First-principles data

formula; case; functional; remark; result
interstitial fluorine in low-density amorphous InGaZnO4 (4.75 g/cm³); at a site where it rests at charge -1 as a fluoride ion, with F bonded to In at 2.14 Å, In at 2.22 Å, Ga at 2.34 Å, Fermi level at the conduction band minimum, against ½F2; r²SCAN; "a learned potential made the glass; not checked against measurements; one site in one model"; energy required to form the defect in charge state -1 -3.69 eV
α-cristobalite SiO2(101) with 4.9 Q³ silanols/nm²; "C atom (in C9H16HfN2; bonded to 3 H and N; one of 3 alike) of the adsorbed product of the step O-Hf(C5H5)(NMe2)2* + H → O-Hf(C5H5)(NMe2)(NMeCH2)* + H2 (earlier: HfCp(NMe2)3 binds at O-H and loses NMe2 as HNMe2), coverage 0.61 per nm²"; HSE06 ΔSCF on r2SCAN+rVV10 geometries; "its lab check passed, but had no case like this; the product may have lower forms"; C 1s XPS binding energy referred to the vacuum level of the surface before adsorption and calibrated to a single measured peak 291.14 eV